Computed values

With LDA, we obtain for the (110) surface of CrFeCoZn (#216) (4.1 Å thick film) an electronic density of states near the Fermi level (within about 0.2 eV) of 1.289 states/eV per atom, a degree of spin polarisation around E_F of 14.76 % and a highest spin magnetic moment among all atomic sites of 2.742 Bohr magnetons.
Calculations on Sn4Cu3Au (#164) with PBE yield an electronic density of states near the Fermi level (within about 0.4 eV) of 0.364 states/eV per atom.
With PBE, we obtain for the (010) surface of Hg2ZnTe3 (#44) (6.9 Å thick film) an electron affinity of 4.06 eV.
With PET-OMat-S (machine-learned potential), we obtain for the (11-20) surface of InAlAsP (#156) (6.2 Å thick film) a surface energy γ of 0.59 J m⁻².